{"formula": "an O vacancy with added 2 H near the interface of amorphous La2O3 on amorphous SiO2", "case": "1.6 Å into the amorphous SiO2 from interface 1", "xc": "DFT (r2SCAN)", "remark": "one site in one model; shallow levels aren't counted; the passivant doesn't stay bonded at the defect; the defect moves or rebonds away from this site; its depth differs with its charge", "stable charge with the Fermi level at the VBM of amorphous La2O3 [e]": 4, "stable charge with the Fermi level at the CBM of amorphous La2O3 [e]": 0.00}